Simulation summary

Task: estimate the LDA result for the (110) surface of Y$_{3}$Co$_{2}$Zn (P4/mmm) (film thickness 9.4 Å) (remark: doubtful: it includes the strain energy of another functional's geometry).
Answer: specific surface energy 1.5 J/m²